Q: What does r2SCAN meta-GGA give for Co₇Ga₃ (C2/m)?
A: The energy of the cheapest swap of two unlike atoms is 0.08 eV.

Q: What does r2SCAN+rVV10 give for NdAsTe (Pnma)?
A: The energy of the cheapest swap of two unlike atoms is 1.10 eV.

Q: What does r2SCAN+rVV10 give for CuZn3InS5 (P1)?
A: The energy of the cheapest swap of two unlike atoms is 0.07 eV.

Task: estimate the r2SCAN meta-GGA result for PdPt₃ (I4/mmm).
Answer: energy of the cheapest swap of two unlike atoms 0.03 eV

Task: estimate the r2SCAN+rVV10 result for MgNi₂Bi₄ (Cmcm).
Answer: energy of the cheapest swap of two unlike atoms 1.12 eV

Q: What does r2SCAN meta-GGA give for FeCo₅Ga₄ (R-3m) (elements: metals)?
A: The energy of the cheapest swap of two unlike atoms is 0.29 eV.

Task: estimate the r2SCAN+rVV10 result for AgInSeS (I2₁2₁2₁).
Answer: energy of the cheapest swap of two unlike atoms 0.96 eV

Task: estimate the r2SCAN meta-GGA result for CrRh₆Ga₅ (Cmmm).
Answer: energy of the cheapest swap of two unlike atoms -0.06 eV

Task: estimate the r2SCAN meta-GGA result for CrSi2-type NbGe₂.
Answer: energy of the cheapest swap of two unlike atoms 4.05 eV

Q: What does r2SCAN meta-GGA give for PdRh₂Se₄ (Fd-3m)?
A: The energy of the cheapest swap of two unlike atoms is 0.57 eV.

Q: What does r2SCAN meta-GGA give for Mn₄FeGe₃ (P6₃22) (elements: metals)?
A: The energy of the cheapest swap of two unlike atoms is 0.07 eV.

Task: estimate the r2SCAN meta-GGA result for Co₂HfAl (Fm-3m).
Answer: energy of the cheapest swap of two unlike atoms 1.83 eV

Q: What does r2SCAN meta-GGA give for AgMg₂AlTe₄ (I-42m)?
A: The energy of the cheapest swap of two unlike atoms is 0.32 eV.

Q: What does r2SCAN meta-GGA give for MgGa₂SnN₄ (I-42m)?
A: The energy of the cheapest swap of two unlike atoms is 0.16 eV.

Q: What does r2SCAN meta-GGA give for Mn₃Ni₉In₃Al (Pm-3m)?
A: The energy of the cheapest swap of two unlike atoms is -0.17 eV.

Task: estimate the r2SCAN meta-GGA result for YFe₂Al (R-3m) (elements: metals).
Answer: energy of the cheapest swap of two unlike atoms 0.32 eV